DFT results

ScCo$_2$Ge$_2$ (scandium cobalt germanide) (I4/mmm, no. 139)
functional: DFT (r2SCAN)
ω$_p$: 3.17 eV
Fermi-surface rms average of v$_F$: 3.69 ×10⁵ m/s
electrical resistivity times electron MFP: 19.5 ×10⁻¹⁶ Ω m²
lowest free-carrier plasma energy: 3.14 eV
plasma frequency along the direction where it is highest: 3.22 eV
ρλ along the most favorable axis: 19.0 ×10⁻¹⁶ Ω m²